Simulation summary

crystal, symmetry, case, theory, E_f [eV per atom]
rhombohedral distrontium nitride, "R-3m, No. 166", non-spin-polarized, DFT (r2SCAN), -0.7
monoclinic CaTe3O8, "C2/c, No. 15", -, DFT (r2SCAN), -1.5
rhombohedral Ta3C2, "R-3m, No. 166", non-spin-polarized, DFT (r2SCAN), -0.7
monoclinic Cu2HgSnTeS3, "Cm, No. 8", -, DFT (r2SCAN), -0.3